1. C_Al near the a-Al₂O₃/a-InGa₃Zn₂O₈ interface, site in the amorphous InGa₃Zn₂O₈ film, 0.6 Å off interface 1, CN = 5 (O): TASK (remark: one site in one model; shallow levels aren't counted) q for E_VBM ≤ EF ≤ E_CBM in a-InGa₃Zn₂O₈ 1 e